Simulation summary

Compound  Case  Theory  Remark  Result
reaction of HF<sub>2</sub>⁻ with Si(CH<sub>2</sub>SiH<sub>3</sub>)(OH)<sub>2</sub>-OSiH<sub>3</sub> in water that breaks the Si-O bond (cluster model of a low-k film or silane monolayer)  associative pathway, 3 additional explicit waters, etchant concentration 1 mol/L  ωB97M-V/C-PCM//B3LYP-D4  this method missed its lab check  Gibbs free energy of activation ΔG‡ at 25 °C for the greatest climb from the reactants or any previously reached minimum 56.9 kJ/mol; log10 of the reaction rate per bond in 1/s from the Eyring equation at 25 °C with 1 M etchant 2.8
the aqueous cleavage of the Si-O bond of Si(OH)3-OSi(OSiH3)3 (a cluster model of SiO2) by water (helped by H3PO4)  3 further explicit waters, etchant at 1 mol/L, associative path  ωB97M-V/SMD//B3LYP-D4  this method missed its lab check  Gibbs free energy of activation ΔG‡ at 25 °C for the greatest climb from the reactants or any previously reached minimum 68.1 kJ/mol; log10 of the reaction rate per bond in 1/s from the Eyring equation at 25 °C with 1 M etchant 0.9; log10 of the bimolecular Eyring rate constant per bond (L mol⁻¹ s⁻¹, 25 °C, dilute limit) 0.9
the aqueous cleavage of the Ti-O bond of Ti(OH)3-OTi(OH)3 (a cluster model of TiO2) by NH3  3 further explicit waters, etchant at 1 mol/L, a path on which the metal first binds the new group  LC-ωPBE-D3(BJ)/SMD//B3LYP-D4  this method missed its lab check; B3LYP-D4 and ωB97M-V disagree, so the saddle may be misplaced; the metal has fewer neighbors than in many solids, so may react far more easily than its film; the metal may hold too few waters; ωB97M-V's barriers on metals are below measured ones; forms with a further bridge, which can be much lower, were left out  Gibbs free energy of activation ΔG‡ at 25 °C for the greatest climb from the reactants or any previously reached minimum 48.3 kJ/mol; log10 of the reaction rate per bond in 1/s from the Eyring equation at 25 °C with 1 M etchant 4.3
the aqueous cleavage of the Si-N bond of SiF2-NH in the ring SiF2NH(SiH2NH) (a cluster model of silicon nitride) by water (helped by H3PO4)  3 further explicit waters, etchant at 1 mol/L, an alternative to the lowest path found, associative path  LC-ωPBE-D3(BJ)/SMD//B3LYP-D4  this method missed its lab check; ωB97M-V's Si-N barriers are far below those from measured etch rates  Gibbs free energy of activation ΔG‡ at 25 °C for the greatest climb from the reactants or any previously reached minimum 87.1 kJ/mol
HF<sub>2</sub>⁻ + NH<sub>4</sub>⁺ cleavage of SiF<sub>3</sub>-H at its Si-H bond in water  with 3 extra water molecules treated explicitly, 1 mol L⁻¹ preassembled etchant, via an associative pathway  ωB97M-V/C-PCM//B3LYP-D4  this method missed its lab check; rough, as its top isn't a saddle  Gibbs free energy of activation ΔG‡ at 25 °C for the greatest climb from the reactants or any previously reached minimum 36.6 kJ/mol; log10 of the reaction rate per bond in 1/s from the Eyring equation at 25 °C with the preassociated etchant complex at 1 M 6.4
the aqueous cleavage of the Sn-O bond of Sn(OH)3-OSi(OH)3 (a cluster model of a silicate of Sn) by HF2⁻  3 further explicit waters, etchant at 1 mol/L, a path on which the metal first binds the new group  ωB97M-V/SMD//B3LYP-D4  this method missed its lab check; the metal has fewer neighbors than in many solids, so may react far more easily than its film; the metal may hold too few waters; ωB97M-V's barriers on metals are below measured ones; forms with a further bridge, which can be much lower, were left out  Gibbs free energy of activation ΔG‡ at 25 °C for the greatest climb from the reactants or any previously reached minimum 46.0 kJ/mol; log10 of the reaction rate per bond in 1/s from the Eyring equation at 25 °C with 1 M etchant 4.7
Si–Ge bond-breaking reaction in the etching of SiGe by aqueous OH⁻ with N(CH<sub>3</sub>)<sub>4</sub>⁺, modeled by the Si(GeH<sub>3</sub>)<sub>2</sub>(OH)-GeH<sub>3</sub> cluster  with 3 extra water molecules treated explicitly, 1 mol L⁻¹ preassembled etchant, via an associative pathway  ωB97M-V/SMD//B3LYP-D4  this method missed its lab check; ωB97M-V's barriers for Ge and SiGe are far above those from measured etch rates  Gibbs free energy of activation ΔG‡ at 25 °C for the greatest climb from the reactants or any previously reached minimum 56.0 kJ/mol; log10 of the reaction rate per bond in 1/s from the Eyring equation at 25 °C with the preassociated etchant complex at 1 M 3.0
reaction of HF(aq) with the low-k SiOCH model cluster Si(CH<sub>3</sub>)(OH)<sub>2</sub>-OSiH<sub>3</sub> that cleaves the Si–O bond  microsolvated with 1 extra H2O, 1 mol·L⁻¹ etchant, associative (via adduct)  DLPNO-CCSD(T)/CBS//B3LYP-D4 plus ωB97M-V/SMD solvation  this method missed its lab check  Gibbs free energy of activation ΔG‡ at 25 °C for the greatest climb from the reactants or any previously reached minimum 94.9 kJ/mol; log10 of the reaction rate per bond in 1/s from the Eyring equation at 25 °C with 1 M etchant -3.8
aqueous-phase silicon–nitrogen bond hydrolysis assisted by H<sub>3</sub>PO<sub>4</sub> in silicon nitride modeled as the Si(NH<sub>2</sub>)<sub>3</sub>-NHSiH<sub>3</sub> cluster  associative pathway, 3 additional explicit waters, etchant concentration 1 mol/L  ωB97M-V/C-PCM//B3LYP-D4  this method missed its lab check; probably overstates the barrier, as another protonated group would leave first; a lower path may exist; ωB97M-V's Si-N barriers are far below those from measured etch rates  Gibbs free energy of activation ΔG‡ at 25 °C for the greatest climb from the reactants or any previously reached minimum 38.3 kJ/mol; log10 of the reaction rate per bond in 1/s from the Eyring equation at 25 °C with 1 M etchant 6.1
SiH<sub>3</sub>-SiH<sub>3</sub>/HF<sub>2</sub>⁻ etch reaction (silicon cluster model, Si-Si bond breaking, aqueous)  associative pathway, 4 additional explicit waters, etchant concentration 1 mol/L  LC-ωPBE-D3(BJ)/SMD//B3LYP-D4  this method missed its lab check  Gibbs free energy of activation ΔG‡ at 25 °C for the greatest climb from the reactants or any previously reached minimum 110.6 kJ/mol; log10 of the reaction rate per bond in 1/s from the Eyring equation at 25 °C with 1 M etchant -6.6
Si-Si bond oxidation by H<sub>2</sub>O<sub>2</sub> in water (silicon cluster model Si(SiH<sub>3</sub>)F<sub>2</sub>-SiH<sub>3</sub>)  1 further explicit water, etchant at 1 mol/L, an alternative to the lowest path found, one-step oxidation  LC-ωPBE-D3(BJ)/SMD//B3LYP-D4  this method missed its lab check  Gibbs free energy of activation ΔG‡ at 25 °C for the greatest climb from the reactants or any previously reached minimum 133.1 kJ/mol
aqueous reaction in which HF breaks the Ge-Ge bond of the Ge model cluster Ge(OH)F<sub>2</sub>-GeH<sub>3</sub>  associative pathway, 3 additional explicit waters, etchant concentration 1 mol/L  PBE0-D3(BJ)/SMD//B3LYP-D4  this method missed its lab check; ωB97M-V's barriers for Ge and SiGe are far above those from measured etch rates  Gibbs free energy of activation ΔG‡ at 25 °C for the greatest climb from the reactants or any previously reached minimum 195.6 kJ/mol; log10 of the reaction rate per bond in 1/s from the Eyring equation at 25 °C with 1 M etchant -21.5